Crystal, Symmetry, System, Functional, Remark, Result
α-quartz O₂Si, -, "Cuᵢ-S_{O} complex, charge +1, atom: S with 2 Si at 2.12 to 2.13 Å and 1 Cu at 2.13 Å, part of the defect", PBEsol ΔSCF on r2SCAN geometries, "such values missed their lab check, which had only other elements", S 2p XPS chemical shift vs. S on the O site (q = 0) 1.61 eV
2H-MoS2, P63/mmc, "O on S's site, 2H polytype, at the measured lattice, charge 0, atom: S with 3 Mo at 2.39 to 2.40 Å, 4.1 Å from the defect", r2SCAN ΔSCF, "such values missed their lab check, which had only other elements", S 2p core-level shift relative to the perfect crystal 0.07 eV; initial-state S 2p binding-energy shift with respect to the pristine crystal 0.05 eV; final-state contribution to the S 2p core-level shift relative to the perfect crystal 0.02 eV